Calculated properties

We ran r2SCAN+rVV10 with HSE06 band edges on the Cd_Au defect in Au2(SeO3)2(SeO4) in Cmc21, orthorhombic (remark: further charges may be stable) and found that its (0/-) acceptor level above the valence band is 1.21 eV and its (0/-) acceptor level below the conduction band is 1.45 eV.
When the As_Te defect in digallium pentatelluride (Ga2Te5) in Cmc21, orthorhombic (on the 4a site, fractional coordinates 0, 0.24, 0.27) is calculated with r2SCAN+rVV10 with HSE06 band edges, the (0/-) acceptor level above the valence band is 0.01 eV and the (0/-) acceptor level below the conduction band is 1.23 eV.
When the La_Ca defect in fluorite calcium difluoride is calculated with DFT (r2SCAN) (remark: the host may rearrange around La_Ca(-1)), the (0/-) acceptor level above the valence band is 7.70 eV.
When Cl_O-Y_Al in sapphire (aluminum(III) oxide) is calculated with hybrid DFT (HSE06) (remark: the host may rearrange around Cl_O–Y_Al(-1)), the (+/-) transition level above the valence band is 7.90 eV and the (+/-) transition level below the conduction band is 0.21 eV.
When Ge vacancy in SrGeTeO6 in P312 is calculated with hybrid DFT (HSE06) (remark: further charges may be stable), the (+/0) donor level above the valence band is 1.80 eV, the (+/0) donor level below the conduction band is 3.33 eV, the (0/2-) transition level above the valence band is 2.96 eV, the (0/2-) transition level below the conduction band is 2.17 eV, the (2-/4-) transition level above the valence band is 4.03 eV and the (2-/4-) transition level below the conduction band is 1.10 eV.
We ran DD-RSH-CAM on the V_Ta defect in silver copper tantalum selenide AgCu2TaSe4 in P-42m, tetragonal (remark: further charges may be stable) and found that its (0/2-) transition level above the valence band is 1.61 eV, its (0/2-) transition level below the conduction band is 1.20 eV, its (2-/3-) triple acceptor level above the valence band is 2.22 eV and its (2-/3-) triple acceptor level below the conduction band is 0.59 eV.
We ran DD-RSH-CAM on the Sr_Ag defect in Ag3AuSeS in I213, cubic (Wyckoff 12b, (x, y, z) = (0.86, 0, 0.25)) and found that its (+/0) donor level above the valence band is 1.04 eV and its (+/0) donor level below the conduction band is 0.00 eV.
When the Sc_Ta defect in B-ditantalum pentoxide in C2/c, monoclinic is calculated with hybrid DFT (HSE06) (remark: further charges may be stable), the (0/2-) transition level above the valence band is 1.15 eV and the (0/2-) transition level below the conduction band is 3.56 eV.